Q: What does HSE give for a neutral As-on-Pd antisite defect (12-fold site) in Pd7InSb2As2 (C2/m) (relative to the pure elements, supercell of 48 atoms) (remark: doubtful: it includes the strain energy of another functional's geometry)?
A: The formation energy is 1.82 eV.

Q: What does r²SCAN+rVV10 give for a neutral Ge interstitial in HfNiGe2 (P4/nmm) (relative to the pure elements, supercell of 32 atoms)?
A: The formation energy is 3.24 eV.

Q: What does HSE give for a neutral N monovacancy (site 2 of 4) in ordered In0.5Al0.5N (Pmn21) (relative to the pure elements, supercell of 32 atoms) (remark: doubtful: it includes the strain energy of another functional's geometry)?
A: The formation energy is 2.44 eV.

Q: What does DFT-LDA give for a neutral In interstitial in In3Ga4AlN8 (R3m) (relative to the pure elements, supercell of 48 atoms) (remark: doubtful: it includes the strain energy of another functional's geometry)?
A: The formation energy is 4.68 eV.

Q: What does r²SCAN+SOC give for a neutral In vacancy in MgZr4InC2 (P-6m2) (32-atom cell, from the pure elements) (remark: doubtful: it includes the strain energy of another functional's geometry)?
A: The formation energy is 2.71 eV.

Q: What does DFT-LDA give for a neutral Mo vacancy in HfMoN (P3m1) (27-atom cell, from the pure elements) (remark: doubtful: it includes the strain energy of another functional's geometry)?
A: The formation energy is 2.52 eV.

Task: estimate the DFT-LDA result for a neutral Ti monovacancy (4-fold site) in Ti6GeSi2 (P31m) (relative to the pure elements, supercell of 54 atoms) (remark: doubtful: it includes the strain energy of another functional's geometry).
Answer: formation energy 2.87 eV

Task: estimate the r²SCAN result for a neutral Se-on-Te antisite defect in SrLaTeSe (R3m) (relative to the pure elements, supercell of 28 atoms).
Answer: formation energy -0.67 eV